CuAl2S4, isolated sheet / DFT-LDA / average DOS within approximately ±0.2 eV of the Fermi level 0.361 states/eV per atom
PtNiCu [P3m1, #156] / r2SCAN+rVV10 (remark: doubtful: it includes the strain energy of another functional's geometry) / E_form -0.03 eV/atom
PtNi2Cu [P3m1, #156] / GGA-PBEsol / net spin moment 0.33 μB per atom
Co2Pd2BiSbAs2 [Pmm2, #25], (2,2) superlattice / WC (remark: doubtful: it includes the strain energy of another functional's geometry) / E_form -0.16 eV/atom